Relaxed structures from a DFT study of these cases:
- an O vacancy with added 2 H near the interface of Al2O3 on cation-terminated In0.5Ga0.5As(001)
- an O vacancy near the interface of Al2O3 on cation-terminated In0.5Ga0.5As(001)

They can include metastable forms and reference structures, such as a clean host or a free molecule. Learned potentials proposed many of the starting structures, and made any amorphous part.

A periodic cell (Al58As48Ga28H4In28O97, charge +2), relaxed in r2SCAN:
263
Lattice="11.849 0 0 0 11.7451 0 0.4268 0.5867 31.418" pbc="T T T"
In 6.546 5.623 0.05
In 0.486 0.083 0.126
Ga 9.084 3.111 0.11
O 7.912 10.605 0.161
Ga 2.681 3.297 0.253
In 11.449 6.587 0.319
In 6.148 0.048 0.487
Ga 2.923 9.152 0.895
Ga 8.995 9.267 0.88
As 4.396 4.729 1.503
As 7.658 1.8 1.67
As 10.258 4.684 1.66
As 1.706 1.665 1.84
As 1.566 7.448 1.848
As 7.549 7.46 1.753
As 10.566 10.767 1.913
As 4.438 10.617 2.022
In 0.055 3.203 3.119
In 5.929 3.256 3.071
Ga 9.033 0.359 3.231
Ga 3.12 6.059 3.187
Ga 8.894 6.054 3.239
In 6.012 8.945 3.288
In 0.101 9.094 3.329
Ga 3.024 0.336 3.402
As 1.704 4.614 4.617
As 7.655 10.522 4.609
As 4.479 1.787 4.709
As 10.324 1.828 4.71
As 7.533 4.609 4.677
As 10.309 7.547 4.66
As 4.344 7.571 4.72
As 1.705 10.531 4.787
In 6.051 0.223 6.102
In 11.9 0.289 6.139
Ga 3.05 3.202 6.132
In 0.108 6.102 6.088
In 5.985 6.112 6.14
Ga 8.974 9.051 6.103
Ga 8.934 3.216 6.165
Ga 3.041 9.06 6.212
As 1.686 1.736 7.59
As 7.603 1.706 7.604
As 4.392 4.655 7.611
As 10.338 4.673 7.591
As 1.654 7.575 7.612
As 7.593 7.603 7.572
As 4.438 10.539 7.608
As 10.32 10.518 7.578
Ga 8.965 0.23 9.036
Ga 3.046 0.264 9.032
In 6.001 3.183 9.048
Ga 3.031 6.118 9.043
Ga 8.97 6.148 9.019
In 11.919 3.179 9.052
In 6.005 9.044 9.062
In 11.899 9.052 9.054
As 4.406 1.723 10.517
As 10.334 1.677 10.504
As 1.667 4.671 10.509
As 7.616 4.672 10.486
As 4.401 7.559 10.514
As 10.291 7.598 10.537
As 1.662 10.542 10.482
As 7.611 10.508 10.515
In 6.023 0.246 11.941
Ga 3.033 3.205 11.936
Ga 8.975 3.181 11.898
Ga 3.015 9.052 11.885
In 6.034 6.123 11.98
In 11.896 6.111 11.956
Ga 8.938 9.061 12.009
In 11.907 11.951 12
As 4.373 10.504 13.343
As 7.65 1.716 13.386
As 1.665 1.752 13.384
As 4.435 4.631 13.431
As 10.344 4.577 13.404
As 1.61 7.661 13.386
As 7.583 7.601 13.53
As 10.295 10.492 13.524
Ga 2.998 6.175 14.713
Ga 3.022 11.984 14.738
In 5.96 3.009 14.864
In 11.919 3.141 14.925
Ga 9.053 6.048 14.874
In 5.98 9.232 14.931
Ga 8.952 0.316 14.957
In 11.818 8.908 15.026
Ga 8.881 9.066 15.892
As 1.773 4.677 16.227
As 1.514 10.719 16.222
As 4.443 1.445 16.341
As 7.68 4.498 16.266
As 4.287 7.699 16.266
As 10.453 1.618 16.487
As 10.354 7.271 16.621
As 7.39 10.869 16.553
In 5.573 5.659 17.044
Ga 3.098 3.065 17.426
Ga 2.672 9.073 17.525
Ga 9.048 3.084 17.816
In 0.452 5.986 18.026
In 0.522 0.585 18.118
O 4.662 4.016 18.178
O 1.441 7.856 18.244
In 6.003 0.644 18.484
O 1.732 2.325 18.609
H 8.221 10.451 18.55
H 9.828 4.082 18.747
O 7.995 1.909 18.807
O 2.543 10.044 19.156
O 8.409 10.489 19.516
H 7.165 5.806 19.573
O 4.064 0.865 19.677
Al 4.836 4.819 19.715
O 3.605 5.977 19.686
Al 1.102 8.705 19.734
O 0.844 4.812 19.818
O 6.265 6.06 19.823
O 11.336 9.457 19.906
O 5.472 10.36 19.922
O 11.558 11.936 20.024
Al 1.297 3.134 20.105
Al 10.142 10.797 20.223
Al 3.776 10.876 20.154
Al 8.206 1.716 20.526
O 11.895 7.244 20.612
Al 7.007 10.074 20.691
O 6.466 1.405 20.841
Al 4.482 2.073 20.904
O 11.591 2.664 20.856
O 5.413 3.691 20.932
O 2.333 8.323 20.994
O 2.855 3.135 21.143
Al 3.178 6.835 21.063
O 9.45 0.62 21.21
Al 0.466 5.718 21.264
O 7.197 8.393 21.349
O 8.611 3.286 21.398
Al 6.251 6.903 21.509
Al 10.947 8.511 21.469
O 9.556 9.76 21.604
Al 11.467 0.993 21.718
O 3.071 10.675 21.832
Al 10.378 3.422 21.949
Al 6.911 3.776 21.993
O 2.115 5.756 22.079
O 4.603 6.988 22.078
O 7.256 11.103 22.116
O 10.97 5.061 22.235
O 1.317 1.062 22.41
O 4.404 1.057 22.365
O 6.953 5.523 22.399
O 9.868 7.479 22.509
Al 2.165 9.262 22.492
Al 6.147 0.724 22.574
Al 2.842 4.169 22.614
O 0.358 9.132 22.604
Al 8.494 8.622 22.673
Al 9.069 11.335 22.859
O 10.946 11.498 23.04
Al 2.85 12.067 22.969
O 10.981 2.346 23.228
O 6.645 2.522 23.168
O 4.214 4.723 23.556
Al 10.265 6.127 23.561
O 1.475 3.798 23.682
O 2.904 8.148 23.687
Al 3.805 6.586 23.824
O 8.836 1.077 23.899
Al 1.055 2.075 23.882
O 7.585 7.697 23.927
O 8.744 9.906 23.913
Al 11.858 10.301 23.913
Al 7.254 6.005 24.13
O 1.861 10.43 24.129
O 8.949 5.192 24.251
O 2.766 1.377 24.422
O 6.241 12.132 24.392
O 11.757 6.426 24.485
Al 7.352 1.731 24.561
Al 1.129 5.165 24.829
O 5.29 6.745 24.77
Al 10.275 1.645 24.912
O 12.055 1.403 25.248
Al 5.002 4.671 25.237
O 6.778 4.697 25.201
O 2.685 5.869 25.211
Al 2.451 9.04 25.155
Al 8.195 8.904 25.25
O 11.084 9.579 25.31
O 6.378 9.514 25.444
O 9.504 7.547 25.599
Al 8.549 4.115 25.722
O 10.259 3.352 25.781
Al 11.436 7.812 25.788
Al 3.698 1.474 25.939
Al 5.426 8.128 25.947
Al 6.094 11.197 25.893
O 7.867 2.479 26.007
O 4.606 3.047 25.952
O 1.299 8.314 26.241
O 3.771 8.737 26.254
O 9.733 12.219 26.276
O 1.035 4.308 26.366
O 4.568 11.787 26.514
O 8.614 9.671 26.81
Al 10.291 10.506 26.773
Al 0.737 1.038 26.873
O 4.534 5.356 26.922
Al 11.403 3.65 27.139
Al 2.643 5.071 27.079
Al 9.409 6.629 27.111
O 11.175 6.56 27.094
O 6.615 7.421 27.093
O 12.102 11.169 27.119
O 2.389 1.485 27.158
O 6.947 12.037 27.23
O 8.717 5.03 27.253
Al 8.46 1.259 27.39
Al 2.635 8.08 27.643
Al 4.874 3.655 27.747
O 11.529 2.044 27.886
O 1.94 6.436 27.994
Al 7.651 8.793 28.131
O 3.128 3.789 28.242
Al 5.617 6.316 28.166
O 10.856 9.412 28.244
O 4.926 2.068 28.438
O 4.194 7.534 28.441
Al 5.445 12.093 28.397
O 8.714 2.655 28.511
O 6.262 4.606 28.489
Al 12.136 6.181 28.5
O 8.892 7.428 28.528
O 6.075 9.668 28.466
Al 7.999 4.213 28.744
O 11.745 4.474 28.724
O 2 9.507 28.711
Al 0.396 10.376 28.663
Al 3.094 1.937 28.8
O 9.269 12.032 28.83
O 3.74 11.888 29.166
Al 10.63 1.328 29.282
Al 10.026 8.449 29.516
Al 5.21 8.543 29.476
O 8.468 9.481 29.584
O 11.469 7.172 29.718
O 6.23 7.108 29.756
Al 3.053 10.462 29.799
Al 8.111 11.148 29.828
O 11.784 11.72 29.767
O 1.705 2.1 29.923
O 6.547 12.005 29.853
Al 0.633 3.508 30.063
O 8.329 4.738 30.444
O 10.885 2.639 30.577
O 4.198 9.363 30.617
H 4.112 3.197 30.682
O 1.507 4.635 31.07
O 10.494 8.801 31.222
O 2.155 10.758 31.272

A periodic cell (Al58As48Ga28H4In28O97, charge +1, net moment 1 μB), relaxed in r2SCAN:
263
Lattice="11.849 0 0 0 11.7451 0 0.4268 0.5867 31.418" pbc="T T T"
In 6.533 5.62 0.025
In 0.494 0.066 0.11
Ga 9.08 3.1 0.088
O 7.905 10.571 0.133
Ga 2.676 3.299 0.251
In 11.429 6.572 0.293
In 6.146 0.023 0.46
Ga 2.931 9.128 0.88
Ga 8.99 9.245 0.869
As 4.39 4.728 1.51
As 7.649 1.784 1.655
As 10.25 4.673 1.657
As 1.698 1.658 1.835
As 1.552 7.437 1.838
As 7.538 7.449 1.756
As 10.559 10.75 1.902
As 4.435 10.605 2.014
In 0.048 3.195 3.13
In 5.926 3.247 3.077
Ga 9.026 0.345 3.232
Ga 8.887 6.046 3.249
Ga 3.107 6.055 3.2
In 6.006 8.94 3.303
In 0.093 9.084 3.336
Ga 3.017 0.327 3.404
As 1.691 4.612 4.639
As 7.643 10.521 4.631
As 4.468 1.782 4.721
As 10.311 1.818 4.719
As 7.52 4.607 4.692
As 10.298 7.545 4.679
As 4.335 7.569 4.737
As 1.691 10.531 4.797
In 6.038 0.226 6.138
In 0.098 6.104 6.125
Ga 8.96 9.05 6.139
In 11.889 0.289 6.171
Ga 3.04 3.196 6.164
Ga 8.921 3.209 6.186
In 5.977 6.113 6.176
Ga 3.027 9.063 6.234
As 1.667 1.738 7.632
As 7.589 1.713 7.643
As 4.38 4.655 7.646
As 10.321 4.666 7.618
As 1.644 7.587 7.646
As 7.581 7.606 7.62
As 4.415 10.544 7.639
As 10.301 10.528 7.615
Ga 8.949 0.242 9.098
Ga 3.025 0.261 9.091
In 5.988 3.188 9.106
In 11.9 3.189 9.106
Ga 3.02 6.125 9.089
Ga 8.964 6.139 9.075
In 5.983 9.061 9.111
In 11.879 9.061 9.1
As 1.63 10.544 10.548
As 4.386 1.726 10.568
As 10.316 1.7 10.576
As 1.635 4.698 10.554
As 7.606 4.672 10.551
As 4.39 7.564 10.563
As 10.298 7.585 10.583
As 7.58 10.529 10.571
In 6.011 0.283 12.034
Ga 3.013 3.235 11.971
Ga 8.966 3.201 12.019
In 6.04 6.147 12.048
Ga 2.973 9.029 11.96
Ga 8.908 9.037 12.033
In 11.889 0.232 12.078
In 11.913 6.144 12.075
As 1.633 1.821 13.449
As 4.352 10.49 13.367
As 7.605 1.767 13.511
As 4.403 4.666 13.456
As 10.299 4.673 13.528
As 1.629 7.655 13.55
As 10.263 10.466 13.509
As 7.598 7.599 13.586
Ga 2.996 11.989 14.728
Ga 3.083 6.17 14.895
In 5.89 9.084 14.926
Ga 8.919 11.966 14.938
In 5.951 3.205 14.971
In 11.884 3.23 15.011
Ga 8.997 6.119 15.084
In 11.713 8.936 15.078
As 1.48 10.733 16.196
As 4.474 1.451 16.263
As 10.363 1.616 16.423
As 1.839 4.629 16.374
As 7.421 10.616 16.412
As 7.551 4.608 16.499
As 4.423 7.579 16.502
As 10.411 7.36 16.727
Ga 2.81 9.153 17.393
Ga 3.073 2.848 17.593
Ga 8.879 9.066 17.619
Ga 8.866 2.96 17.773
In 6.649 6.752 17.84
In 0.319 0.508 18.031
In 6.028 0.416 18.181
O 1.444 8.11 18.224
H 9.25 11.466 18.191
In 1.11 6.072 18.374
O 9.754 10.695 18.498
O 1.634 2.087 18.597
O 7.862 1.555 18.735
O 4.309 3.374 18.914
H 8.068 8.519 18.894
H 9.603 3.641 18.97
O 2.732 10.139 19.115
O 3.21 5.993 19.539
O 4.31 0.77 19.558
Al 4.577 4.9 19.721
Al 1.338 9.09 19.662
O 0.759 4.556 19.799
O 5.973 6.008 19.769
O 5.669 10.322 19.838
Al 1.192 2.898 20.083
O 11.738 11.832 20.078
O 11.465 9.353 20.165
Al 10.28 10.751 20.218
Al 3.98 10.881 20.154
Al 8.162 1.779 20.471
Al 4.397 2.282 20.542
O 12.041 6.905 20.543
O 6.431 2.047 20.924
O 11.489 2.554 20.872
Al 7.03 10.007 20.882
Al 3.003 6.815 21.045
O 2.31 8.396 20.986
O 9.416 0.615 21.069
O 2.65 2.941 21.113
O 8.906 9.845 21.114
O 4.912 3.986 21.269
Al 0.484 5.4 21.295
O 8.6 3.262 21.425
Al 6.109 6.739 21.393
Al 11.288 8.161 21.453
O 6.966 8.3 21.454
Al 11.467 0.921 21.705
O 3.207 10.675 21.834
Al 6.716 3.7 21.905
Al 10.303 3.329 21.985
O 4.462 6.851 22.006
O 7.096 11.419 21.99
O 4.343 1.242 22.148
O 2.123 5.616 22.063
O 10.941 4.953 22.291
O 1.275 0.949 22.447
O 6.9 5.465 22.36
O 9.928 7.491 22.38
Al 3.039 4.045 22.494
Al 8.458 8.506 22.514
Al 2.239 9.283 22.537
Al 6.027 1.016 22.554
O 0.428 8.939 22.687
Al 8.93 11.387 22.701
O 10.853 11.265 22.769
Al 2.922 12.161 22.831
O 10.965 2.23 23.234
O 6.591 2.638 23.31
Al 10.242 6.116 23.546
O 1.568 3.725 23.626
O 4.194 4.679 23.687
O 2.969 8.13 23.677
O 8.696 9.872 23.664
Al 3.819 6.526 23.821
Al 11.834 10.231 23.831
O 8.816 1.028 23.878
Al 1.087 2.032 23.87
O 7.705 7.63 23.895
Al 7.201 5.975 24.071
O 1.828 10.363 24.105
O 8.935 5.174 24.224
O 2.83 1.317 24.378
O 11.771 6.389 24.427
O 6.147 12.185 24.366
Al 7.345 1.711 24.575
Al 1.169 5.112 24.735
O 5.351 6.79 24.671
Al 10.268 1.634 24.914
Al 8.255 8.903 25.115
Al 2.456 9.004 25.135
O 12.064 1.337 25.216
Al 5.054 4.538 25.243
O 6.8 4.713 25.241
O 2.647 5.915 25.214
O 11.057 9.579 25.256
O 6.413 9.52 25.352
O 9.573 7.53 25.527
Al 8.555 4.116 25.69
Al 11.466 7.779 25.733
O 10.277 3.337 25.75
Al 6.093 11.188 25.844
Al 3.724 1.408 25.915
Al 5.451 8.136 25.86
O 7.91 2.466 25.995
O 4.667 2.95 25.979
O 1.296 8.312 26.23
O 3.787 8.714 26.233
O 1.05 4.272 26.299
O 9.741 12.204 26.263
O 4.578 11.729 26.536
O 8.628 9.652 26.705
Al 10.307 10.486 26.733
Al 0.745 1.004 26.847
O 4.541 5.314 26.865
Al 2.641 5.062 27.018
Al 9.433 6.616 27.048
O 2.4 1.448 27.122
Al 11.43 3.636 27.097
O 11.197 6.538 27.055
O 6.598 7.43 27.051
O 12.107 11.14 27.1
O 8.745 5.018 27.231
O 6.958 12.027 27.185
Al 8.466 1.254 27.379
Al 2.645 8.054 27.618
Al 4.873 3.621 27.752
O 11.541 2.025 27.854
O 1.947 6.413 27.971
Al 7.644 8.791 28.042
Al 5.615 6.306 28.113
O 3.121 3.767 28.198
O 10.847 9.401 28.217
O 8.892 7.428 28.447
O 4.192 7.503 28.427
O 6.061 9.668 28.409
Al 5.438 12.048 28.365
O 4.926 2.039 28.462
O 8.705 2.646 28.505
O 6.263 4.598 28.464
Al 12.142 6.166 28.471
Al 0.396 10.35 28.643
Al 8.006 4.214 28.717
O 11.77 4.454 28.686
O 1.996 9.474 28.7
Al 3.092 1.906 28.771
O 9.274 12.028 28.817
O 3.726 11.857 29.146
Al 10.645 1.315 29.259
Al 5.219 8.531 29.435
Al 10.006 8.431 29.47
O 8.452 9.47 29.51
O 6.245 7.1 29.717
O 11.453 7.147 29.688
O 11.793 11.701 29.747
Al 3.049 10.431 29.783
Al 8.113 11.13 29.799
O 6.545 11.973 29.825
O 1.711 2.083 29.903
Al 0.643 3.496 30.037
O 8.332 4.737 30.423
O 10.891 2.631 30.551
O 4.21 9.341 30.594
H 4.111 3.216 30.675
O 1.5 4.624 31.057
O 10.461 8.778 31.184
O 2.157 10.733 31.26

A periodic cell (Al58As48Ga28H4In28O97, charge +2), relaxed in r2SCAN:
263
Lattice="11.849 0 0 0 11.7451 0 0.4268 0.5867 31.418" pbc="T T T"
In 6.546 5.623 0.039
In 0.491 0.08 0.114
Ga 9.087 3.105 0.091
O 7.921 10.611 0.14
Ga 2.688 3.288 0.24
In 11.445 6.597 0.305
In 6.153 0.052 0.459
Ga 2.935 9.153 0.889
Ga 9 9.272 0.867
As 4.406 4.721 1.505
As 10.272 4.68 1.648
As 7.668 1.795 1.664
As 1.72 1.659 1.836
As 1.575 7.447 1.843
As 7.564 7.459 1.751
As 10.578 10.762 1.91
As 4.458 10.615 2.014
In 0.076 3.207 3.118
In 5.95 3.258 3.077
Ga 9.051 0.358 3.234
Ga 3.136 6.059 3.19
Ga 8.915 6.053 3.239
In 6.035 8.95 3.293
In 0.118 9.094 3.334
Ga 3.046 0.334 3.401
As 1.725 4.612 4.631
As 7.678 10.522 4.628
As 4.502 1.783 4.719
As 10.349 1.826 4.715
As 7.556 4.611 4.688
As 10.332 7.544 4.672
As 4.37 7.571 4.727
As 1.728 10.531 4.794
In 6.081 0.232 6.127
In 0.138 6.106 6.109
Ga 9.002 9.049 6.123
In 11.93 0.295 6.156
Ga 3.078 3.198 6.15
Ga 8.963 3.215 6.176
In 6.017 6.121 6.161
Ga 3.068 9.06 6.222
As 1.716 1.734 7.622
As 7.642 1.711 7.636
As 4.427 4.654 7.63
As 10.367 4.669 7.611
As 1.693 7.575 7.638
As 7.631 7.603 7.61
As 4.465 10.538 7.625
As 10.354 10.52 7.599
Ga 9.008 0.23 9.072
Ga 3.085 0.258 9.066
In 6.044 3.198 9.079
In 11.952 3.189 9.082
Ga 3.072 6.113 9.074
Ga 9.013 6.139 9.06
In 6.039 9.06 9.09
In 11.935 9.056 9.078
As 4.453 1.725 10.54
As 1.694 4.681 10.547
As 7.659 4.675 10.544
As 4.461 7.547 10.544
As 1.706 10.526 10.524
As 10.382 1.68 10.55
As 10.351 7.586 10.572
As 7.639 10.525 10.554
Ga 3.082 3.214 11.949
Ga 3.06 9.017 11.926
In 6.094 0.304 12.002
Ga 9.018 3.171 11.968
In 6.094 6.142 12.049
In 11.969 6.139 12.041
Ga 8.966 9.04 12.013
In 11.976 11.965 12.038
As 4.44 10.5 13.333
As 1.752 1.757 13.43
As 7.68 1.766 13.506
As 4.466 4.636 13.451
As 10.398 4.588 13.468
As 1.716 7.638 13.504
As 10.321 10.489 13.477
As 7.655 7.612 13.596
Ga 3.099 11.942 14.758
Ga 9.021 5.98 14.942
Ga 3.13 6.138 14.862
In 5.96 9.173 14.944
Ga 9.037 12.005 14.94
In 11.998 3.143 14.962
In 6.001 3.159 14.967
In 11.857 9.012 14.97
As 1.559 10.729 16.237
As 4.559 1.425 16.337
As 1.89 4.596 16.328
As 4.393 7.632 16.431
As 10.472 1.614 16.45
As 7.567 4.627 16.465
As 10.477 7.334 16.486
As 7.518 10.76 16.455
Ga 8.529 8.641 17.132
In 6.629 6.869 17.524
Ga 2.735 9.07 17.504
Ga 3.114 2.861 17.605
Ga 9.058 3.106 17.742
In 0.524 6.027 17.975
In 0.46 0.541 18.097
O 1.466 7.867 18.229
In 5.977 0.674 18.52
O 1.628 2.239 18.633
H 8.181 10.786 18.573
O 8.037 1.847 18.705
H 9.879 4.01 18.739
O 4.404 3.31 18.895
O 2.546 10.017 19.151
O 8.431 10.488 19.473
O 4.006 0.792 19.602
O 3.732 6.032 19.592
Al 4.876 4.786 19.686
Al 1.124 8.73 19.717
O 0.793 4.827 19.755
H 7.251 5.584 19.788
O 6.379 6.012 19.801
O 5.511 10.394 19.836
O 11.327 9.459 19.856
O 11.555 11.932 20.025
Al 1.225 3.141 20.08
Al 3.779 10.857 20.13
Al 10.153 10.81 20.212
Al 8.224 1.759 20.446
Al 4.383 2.257 20.597
O 11.895 7.253 20.564
O 6.473 1.44 20.664
Al 7.018 10.103 20.669
O 11.53 2.679 20.827
Al 3.206 6.835 20.992
O 2.348 8.328 20.991
O 2.752 3.166 21.115
O 5.426 3.814 21.056
O 9.436 0.648 21.178
Al 0.463 5.73 21.224
O 8.602 3.328 21.341
O 7.182 8.419 21.322
Al 10.941 8.512 21.424
Al 6.258 6.92 21.518
O 9.53 9.76 21.555
Al 11.435 1.012 21.701
O 3.111 10.702 21.838
Al 10.356 3.446 21.935
Al 6.925 3.827 22.009
O 2.127 5.755 21.995
O 4.606 6.994 22.046
O 7.227 11.179 22.057
O 4.39 1.239 22.161
O 10.97 5.08 22.21
Al 6.099 0.831 22.441
O 1.294 1.092 22.359
O 7.004 5.573 22.395
O 9.865 7.488 22.479
O 0.346 9.146 22.542
Al 2.167 9.285 22.501
Al 2.836 4.175 22.581
Al 8.493 8.628 22.648
Al 2.909 0.475 22.8
Al 9.042 11.361 22.825
O 10.926 11.496 23.003
O 6.694 2.507 23.1
O 10.958 2.358 23.207
O 4.191 4.742 23.547
Al 10.26 6.139 23.543
O 1.465 3.814 23.66
O 2.9 8.14 23.676
Al 1.048 2.083 23.849
Al 3.802 6.592 23.806
O 8.831 1.064 23.89
O 7.581 7.716 23.903
O 8.713 9.926 23.87
Al 11.838 10.289 23.881
Al 7.253 6.03 24.137
O 1.8 10.366 24.137
O 8.949 5.198 24.241
O 2.786 1.386 24.341
O 6.162 12.157 24.307
Al 7.331 1.703 24.518
O 11.75 6.435 24.469
O 5.293 6.755 24.748
Al 1.12 5.171 24.816
Al 10.266 1.644 24.895
Al 2.419 9.017 25.149
O 12.055 1.401 25.213
Al 4.988 4.672 25.216
O 6.766 4.69 25.163
O 2.672 5.878 25.204
Al 8.184 8.924 25.223
O 11.055 9.57 25.282
O 6.362 9.523 25.415
O 9.485 7.547 25.58
Al 8.537 4.103 25.701
O 10.248 3.344 25.77
Al 11.418 7.811 25.781
Al 6.059 11.214 25.818
Al 3.692 1.469 25.883
O 4.596 3.044 25.921
Al 5.41 8.138 25.931
O 7.851 2.468 25.958
O 3.75 8.722 26.247
O 1.025 4.305 26.347
O 1.275 8.299 26.251
O 9.734 12.218 26.257
O 4.547 11.782 26.474
Al 10.284 10.502 26.75
Al 0.73 1.026 26.838
O 8.604 9.675 26.787
O 4.526 5.351 26.9
O 2.382 1.481 27.106
Al 11.398 3.641 27.123
Al 2.634 5.066 27.061
O 11.154 6.546 27.077
Al 9.388 6.623 27.09
O 6.597 7.425 27.076
O 12.094 11.16 27.097
O 8.688 5.028 27.229
O 6.932 12.03 27.168
Al 8.444 1.255 27.357
Al 2.623 8.067 27.638
Al 4.865 3.644 27.722
O 11.53 2.031 27.863
O 1.929 6.421 27.989
Al 7.639 8.797 28.108
O 3.119 3.774 28.214
Al 5.603 6.314 28.152
O 10.847 9.402 28.219
O 4.92 2.053 28.405
O 4.182 7.524 28.438
O 6.06 9.668 28.448
Al 5.441 12.073 28.358
O 8.672 2.651 28.472
O 6.243 4.604 28.477
Al 12.12 6.171 28.484
O 8.877 7.428 28.506
Al 0.391 10.361 28.639
Al 7.978 4.21 28.726
O 11.74 4.462 28.709
O 1.99 9.494 28.708
Al 3.088 1.916 28.756
O 9.267 12.034 28.804
O 3.732 11.87 29.126
Al 10.645 1.304 29.261
Al 10.015 8.445 29.494
Al 5.205 8.539 29.464
O 8.46 9.482 29.562
O 6.228 7.106 29.743
O 11.454 7.162 29.704
Al 3.049 10.454 29.787
Al 8.115 11.15 29.808
O 11.788 11.7 29.753
O 6.549 12.002 29.82
O 1.708 2.083 29.895
Al 0.638 3.494 30.042
O 8.326 4.729 30.427
O 10.885 2.624 30.552
O 4.199 9.361 30.607
H 4.125 3.202 30.668
O 1.51 4.614 31.057
O 10.492 8.808 31.198
O 2.168 10.763 31.268
